Computed values

When Al(CH3CH(CH2)CH3)3 adsorbed on Al/Ni-terminated NiAl(110) precovered with 1.8 CH3CH(CH2)CH3 per nm² (1.64 nm² cell) is calculated with rev-vdW-DF2 (remark: an adsorbed state may be short-lived), the shortest Al–Ni bond length between adsorbate and surface is 2.67 angstrom, the d_min(Al_ads-Al_surf) is 3.13 angstrom, the longest Al-C bond length in the adsorbate is 2.05 angstrom and the longest C–C bond in the adsorbed species is 1.55 angstrom.